Computed values

We ran r2SCAN on Hg_{Hf} in monoclinic hafnium(IV) oxide (P2₁/c, no. 14) (N↑ − N↓ equivalent to 0 μB at q = 0 and 1 μB at q = -1) and found that its mass-weighted displacement ΔQ between charge states 0 and -1 is 6.06 amu^½ Å and its maximum ionic displacement between the 0 and -1 charge states is 0.87 angstrom.